{"formula": "Ni2Al3", "sg": "P-3m1", "case": "W migration by the vacancy mechanism, on Al's site, paired with a vacancy of Al, rich limits set by the pure elements or spontaneous vacancies, ignoring other compounds", "xc": "r²SCAN", "remark": "this method missed its lab check; diffusion in real samples may be far faster", "diffusion activation energy at the equilibrium vacancy concentration under Ni-rich conditions [eV]": 3.10, "diffusion activation energy at the equilibrium vacancy concentration under Al-rich conditions [eV]": 4.17}
{"formula": "transition state of the gas-phase protolysis Pt(CH3)Cp(OH)2 + H2O → PtCp(OH)3 + CH4", "case": "singlet path", "xc": "ωB97X-D3(BJ)", "imaginary-mode wavenumber (magnitude) [cm^-1]": 1280, "overall charge on the first reactant's atoms by Hirshfeld (stockholder) partitioning [e]": 0.09}
{"formula": "elementary step HfBr4(ads) + SiH3(ads) → HfBr3(ads) + SiH3Br(ads) on Si-terminated HfSi(210) (b < c < a axis setting)", "xc": "RPBE//rev-vdW-DF2", "remark": "this method puts whole depositions too far uphill", "reaction energy with each species adsorbed separately [eV]": 0.27}
{"formula": "Zn-substituted AlP (F-43m, 3.12% Zn occupancy on the Al site, 7.6×10²⁰ cm⁻³)", "case": "periodic array of neutral dopants, at the undoped r2SCAN lattice, no spin-orbit coupling", "xc": "HSE06 on r²SCAN geometries", "remark": "not checked against measurements", "band velocity renormalization v/v_undoped at the Fermi surface (corrected for Brillouin-zone folding)": 0.99, "Bloch spectral weight of the unfolded band at the Fermi level EF [%]": 82, "projection of the band onto Zn atoms at the Fermi surface [%]": 4.1, "pre-doping band weight on the replaced atom at EF [%]": 0.5}
{"formula": "α-germanium selenide", "case": "Pd interstitial", "xc": "r²SCAN+rVV10 with HSE06 band edges", "remark": "a lower state may be missing; a charge may not be stable; a further charge may be stable", "max. stable charge state q [e]": 2}
{"formula": "H interstitial close to the Si(001)/Si2N2O interface", "case": "1.3 Å into the Si from interface 2, bonded to 2 Si at charge +1, bonded to 1 Si at charge -1", "xc": "HSE", "remark": "one site in one model; this method missed its lab check", "Fermi contact coupling of 29Si at the atom carrying the most spin, charge state 0 [MHz]": -279.1}
{"formula": "gaseous As(OH)(OiPr)2", "case": "name: hydroxydiisopropoxyarsine", "xc": "G0W0@ωB97X-D3(BJ)//ωB97X-D3(BJ)", "binding energy of occupied level 13, counted from the highest, with levels of like energy grouped [eV]": 15.0, "binding energy of occupied level 14, counted from the highest, with levels of like energy grouped [eV]": 15.7, "binding energy of occupied level 15, counted from the highest, with levels of like energy grouped [eV]": 16.8, "binding energy of occupied level 16, counted from the highest, with levels of like energy grouped [eV]": 17.3, "binding energy of occupied level 17, counted from the highest, with levels of like energy grouped [eV]": 18.9, "binding energy of occupied level 18, counted from the highest, with levels of like energy grouped [eV]": 19.6}
{"formula": "α-cristobalite SiO2(101) with 4.9 single silanols per nm²", "case": "reaction Zr-O-H* + InMe3 → Zr-O-InMe2* + CH4 (next cycle's ligand exchange; following O-H* + ZrCl4 → O-ZrCl3* + HCl and then O-ZrCl3* + H2O → O-ZrCl2(OH)* + HCl and then O-ZrCl2(OH)* + H2O → O-ZrCl(OH)2* + HCl and then O-ZrCl(OH)2* + H2O → O-Zr(OH)3* + HCl; the grafted Zr is bonded to one O and one OH of the surface), 1.63 nm² cell", "xc": "r²SCAN+rVV10", "remark": "charges from the smooth valence density", "net Bader charge of the reacting O at the TS [e]": -1.33, "net Bader charge of the reacting H at the TS [e]": 0.54, "net Bader charge of the reacting In at the TS [e]": 1.34, "net Bader charge of the reacting C at the TS [e]": -0.44}
{"formula": "Zn0.67Mg0.33O in the flat-layer P6_3/mmc-type hexagonal structure (planarity imposed), cation sites 4.17% occupied by Ga and 2.08% vacant for charge neutrality", "case": "stress-free, one quasi-random Zn29Mg16Ga2O48 cell", "xc": "LDA", "remark": "not checked against measurements", "lattice parameter a [Å]": 3.404, "lattice parameter c [Å]": 4.287}
{"formula": "Si(100)-(2×1):H (one H on each dimer atom) after adsorbing 5.1 HF per nm²", "case": "1.18 nm² cell", "xc": "RPBE//r²SCAN+rVV10", "remark": "a rebuilt layer, which a real surface needn't reach; r2SCAN+rVV10 missed its lab check on level shifts", "modification-induced vacuum level shift, measured against the potential deep inside the slab [eV]": 0.71}
{"formula": "reaction NiCp2* → Ni(cyclo[CCHCHCHCH])(Cp)* + H* on Ni/Si-terminated NiSi(111) precovered with 7.8 Ni per nm²", "case": "1.54 nm² cell", "xc": "optB88-vdW//rev-vdW-DF2", "remark": "the same calculation in rev-vdW-DF2 missed its lab check on clean surfaces' barriers; the barrier may be far too high, as the path may not begin at the reactant's lowest pose; it binds differently on the clean surface", "TS energy shift, covered minus clean surface, gas-referenced [eV]": -1.02}
{"formula": "LaF3(0001)", "case": "ligand transfer F* + NbCl5 → Cl* + NbFCl4, which hands Cl to a top La atom (originally bonded to 9 F), 1.33 nm² cell", "xc": "r²SCAN+rVV10", "remark": "this method missed its lab check on barriers; a higher saddle may lie on the way; a lower path may exist; a more strongly bound state lies off this path", "overall energy barrier, desorption included (largest energy rise from any state to any later state) [eV]": 1.37}
{"formula": "amorphous indium gallium zinc oxide with an atomic ratio of In:Ga:Zn = 1:3:6", "case": "O atom (bonded to 1 Ga and 3 Zn; 3.12 Å from the defect) at an O vacancy holding one H (charge +1; as H on metal; the missing O was bonded to 4 Zn; nearest metals Zn at 2.0 Å, Zn at 2.0 Å, Zn at 2.9 Å, Zn at 2.9 Å and Zn at 3.3 Å)", "xc": "r²SCAN", "remark": "such values missed their lab check; a learned potential made the glass", "nuclear quadrupole coupling constant C_Q of ¹⁷O [MHz]": -1.96, "η (EFG)": 0.56}
{"formula": "amorphous TeO2", "case": "reaction Te-O + NH3 → Te-NH2 + H-O of one molecule with one Te-O bond, at one 1.99 Å bond picked as typical, with the attacked Te bonded to 4 O, and the leaving O to 2 Te at an angle of 126° to the bond", "xc": "rev-vdW-DF2 on r²SCAN+rVV10 geometries", "remark": "not checked against measurements; a learned potential made the glass", "energy of the molecular precursor state relative to the gas-phase molecule plus the empty glass [eV]": -0.26}
{"formula": "Ge(111), with one H on each top Ge atom, after adsorbing 1.6 HCl per nm²", "case": "1.25 nm² cell", "xc": "r²SCAN+rVV10", "remark": "a rebuilt layer, which a real surface needn't reach", "mean atoms-in-molecules (AIM) charge by Bader partitioning for added Cl with H coordination number 1 [e]": -0.37, "d_Cl-H (avg.), added Cl bound to 1 H [Å]": 1.297}
{"formula": "orthorhombic (Pca2_1) HfO2(001) ferroelectric capacitor with N-terminated HfN(111) electrodes at zero bias", "case": "8 cation planes thick, rock-salt HfN strained to fit the film, abrupt single-domain model, polarization counted from cubic fluorite, at the interface that the polarization points toward", "xc": "r²SCAN+rVV10", "remark": "not checked against measurements; the electrode is strained by up to 5.8%; an electrode reconstructed; the film reconstructed here", "density of atomic contacts across the interface between film-side O and electrode-side Hf [per nm²]": 7.6, "smallest interatomic separation between film-side O and electrode-side Hf [Å]": 2.07, "average O(film)–Hf(electrode) contact distance [Å]": 2.28, "density of atomic contacts across the interface between film-side Hf and electrode-side N [per nm²]": 7.6, "smallest interatomic separation between film-side Hf and electrode-side N [Å]": 2.11, "average Hf(film)–N(electrode) contact distance [Å]": 2.14}
{"formula": "bare anatase TiO2(101)", "case": "reaction Ti* + ZrCl4(g) → [1 Zr in Ti's place]* + TiCl4(g) at a top Ti atom (originally bonded to 5 O), 1.55 nm² cell", "xc": "HSE06-D3(BJ)//r²SCAN+rVV10", "remark": "not checked against measurements", "calculated reaction energy of the conversion reaction [eV]": 0.16}
{"formula": "oxygen vacancy (V_O) in the vicinity of the β-Ga2O3(-201)/amorphous Al2O3 interface", "case": "6.0 Å into the β-Ga2O3 from interface 1", "xc": "r²SCAN", "remark": "one site in one model; a metastable level in HSE06; the same calculation in HSE06 missed its lab check", "(+2/+1) defect level above EV of β-Ga2O3 [eV]": 2.59, "(+1/0) defect level above EV of β-Ga2O3 [eV]": 1.98}
{"formula": "zircon (ZrSiO4)", "case": "missing Si atom, net spin 2 μB at charge 0 and 1 μB at charge -1", "xc": "HSE06 + one-dimensional multiphonon theory", "remark": "the same atoms are lower as another defect; from an extrapolated curve; such values missed their lab check badly, and real capture can be far faster", "σn (direct multiphonon, 300 K, q = 0) [cm²]": 1.3e-24, "σn (direct multiphonon, 450 K, q = 0) [cm²]": 4.9e-23, "electron capture coefficient Cn at room temperature by direct multiphonon capture, initial charge state 0 [cm³/s]": 7.2e-18}
{"formula": "Hf monomer at an A step (square microfacet) on Cu(111)", "xc": "transition-state theory on RPBE with r²SCAN+rVV10's prefactor", "remark": "the same calculation in r2SCAN+rVV10 missed its lab check on barriers; the adatom is metastable, as it's lower once it enters or rearranges the surface; only a scale, as the barrier is under 3 kT", "hop frequency per pathway on the terrace at 25 °C [s⁻¹]": 1.4e+11, "hop frequency per pathway on the terrace at 100 °C [s⁻¹]": 2.3e+11, "hop frequency per pathway on the terrace at 250 °C [s⁻¹]": 3.8e+11, "hop frequency per pathway on the terrace at 400 °C [s⁻¹]": 5.1e+11}
{"formula": "sphalerite (zinc sulfide)", "case": "Pt dopant on a Zn site", "xc": "DD-RSH-CAM", "remark": "a charge may not be stable", "free-to-bound emission linewidth at room temperature (hole capture in charge state -1) [eV]": 0.47}
{"formula": "α-gallium nitride", "case": "Cd dopant on a Ga site neighboring a Mn dopant on a Ga site, charge 0, spin 3/2, about Cs symmetry, nucleus: Mn with 4 N at 1.79 to 1.94 Å, part of the defect and with the most spin", "xc": "HSE", "remark": "not checked against measurements; the sign means little, as η is near 1", "⁵⁵Mn quadrupole coupling constant CQ [MHz]": 71.9, "quadrupole asymmetry parameter": 0.90}
{"formula": "hydroxyl-covered monoclinic HfO2(-111) with OH densities of 2.3 nm⁻² (terminal) and 2.3 nm⁻² (bridging)", "case": "surface Hf atom (bonded to 6 O, and to Cl of the adsorbate; 1.9 Å below the adsorbate-free surface's top heavy atom; one of 2 alike) beside intact adsorbed PCl3, coverage 0.76 per nm²", "xc": "HSE06 ΔSCF on r²SCAN+rVV10 geometries", "remark": "its lab check passed, but had no case like this; at best metastable, as a reacted form is lower; less sure for a transition metal in a compound", "Hf 4f7/2 relative binding energy (substrate line set to zero) [eV]": 0.17}
{"formula": "θ-alumina", "case": "missing O atom, on the O site with 3 Al neighbours at a mean 1.83 Å, net spin 1 μB at charge +1 and 0 μB at charge 0, in a metastable form at charge 0", "xc": "HSE", "remark": "one charge is never the lowest (negative U); such values missed their lab check", "full width at half maximum of the emission band at 0 K for electron capture at charge +1 [eV]": 0.69, "free-to-bound emission linewidth at 0 K (hole capture in charge state 0) [eV]": 0.74}
{"formula": "H3PO4 attack on a Hf(OH)3-OHf(OH)3 cluster representing HfO2 with Hf–O bond rupture in aqueous medium", "case": "6 further explicit waters, etchant at 1 mol/L, a path on which the metal first binds the new group", "xc": "ωB97M-V/C-PCM//B3LYP-D4", "remark": "this method missed its lab check; no saddle was found, so a constrained structure stands in for it; includes the metal's uptake of water; the metal may hold too few waters; forms with a further bridge, which can be much lower, were left out", "ΔG‡(TS2) with respect to the separated reactants for Hf–O bond scission at 25 °C [kJ mol⁻¹]": -150.2}
{"formula": "aqueous cleavage of the Si-Ge bond of Si(OH)2-Ge on an edge of a ten-atom cage cut from silicon and capped with H, as on a (100) face, with Si elsewhere (a cluster model of SiGe) by HF", "case": "3 further explicit waters, etchant at 1 mol/L, associative path", "xc": "ωB97M-V/C-PCM//B3LYP-D4", "remark": "this method missed its lab check", "Gibbs free energy of the reactant complex relative to the separated reactants at 25 °C [kJ mol⁻¹]": 19.6, "free energy of TS1 (Si–F formation with H transfer) relative to the isolated reactants at 25 °C [kJ mol⁻¹]": 63.1, "relative Gibbs energy of intermediate 1 (adduct, 25 °C, separated reactants = 0) [kJ mol⁻¹]": 54.5, "Gibbs free energy of the second intermediate (bond cleaved, new group on the central atom) relative to the separated reactants at 25 °C [kJ mol⁻¹]": 39.4, "TS3 Gibbs energy vs. free reactants (2 H transfers, 25 °C) [kJ mol⁻¹]": 47.6, "ΔG(separated reactants → product complex) at 25 °C [kJ mol⁻¹]": -75.4}
{"formula": "the reaction SiH4* → SiH3* + H* on Ru(0001) precovered with 6.9 Cl per nm²", "case": "1.02 nm² cell", "xc": "harmonic transition-state theory on rev-vdW-DF2", "remark": "this method missed its lab check on clean surfaces' barriers; any barrier to entering the layer is left out", "log10 of the unblocked reaction probability per gas-surface encounter at 300 °C (no blocking by the layer)": 0.0}
{"formula": "Ti2CN", "sg": "I41/amd", "case": "Ni migration by the interstitial mechanism, an ordered alloy", "xc": "optB86b-vdW on r²SCAN geometries", "remark": "not checked against measurements", "activation energy for migration in the [100] direction [eV]": 1.26, "activation energy for migration in three dimensions [eV]": 1.45, "formation energy of the highest transition state for Ni migration, referenced to bulk Ni [eV]": 6.50}
{"formula": "ferroelectric Pca2_1 ZrO2(111) film sandwiched between Ru(0001) electrodes under short-circuit conditions", "case": "10 cation planes thick, hcp Ru strained to fit the film, abrupt single-domain model, polarization counted from cubic fluorite", "xc": "r²SCAN+rVV10", "remark": "not checked against measurements", "lowest eigenvalue of the in-plane strain tensor of the electrode matched to the film (tension positive) [%]": 0.4, "first principal strain ε1 of the electrode lattice-matched to the film (tension positive) [%]": 3.1}
{"formula": "clean Mo(110)", "case": "band of the symmetric W-C stretch of C bonded to O and W (mixed with the skeletal bend at C bonded to O and W; one mode per cell) at the reacting site after the step W(CO)6 → W(CO)5* + CO*, 1.1 nm² cell", "xc": "GGA-PBEsol", "remark": "such values missed their lab check in r2SCAN+rVV10; the product may have lower forms", "band position (harmonic approximation) [cm^-1]": 438}
{"formula": "zincblende gallium arsenide", "case": "Os dopant on a Ga site, charge 0, spin 1/2, about C3v symmetry, nucleus: Os with 4 As at 2.38 to 2.40 Å, part of the defect and with the most spin", "xc": "DD-PBE0 on HSE06 geometries", "remark": "transition-metal guests' couplings missed their lab check; sensitive to the k-mesh; the orbital term is left out, and may be large; the isotropic part lacks core polarization", "Os-189 anisotropic HFCC b (A∥ = a + 2b) [MHz]": 77.4}
{"formula": "gaseous Sn(OEt)4", "case": "name: tetraethoxotin", "xc": "G0W0@ωB97X-D3(BJ)//ωB97X-D3(BJ)", "remark": "not checked against measurements", "binding energy of occupied level 14, counted from the highest, with levels of like energy grouped [eV]": 17.2, "binding energy of occupied level 15, counted from the highest, with levels of like energy grouped [eV]": 20.2, "binding energy of occupied level 16, counted from the highest, with levels of like energy grouped [eV]": 20.7, "binding energy of occupied level 17, counted from the highest, with levels of like energy grouped [eV]": 23.9, "binding energy of occupied level 18, counted from the highest, with levels of like energy grouped [eV]": 30.2}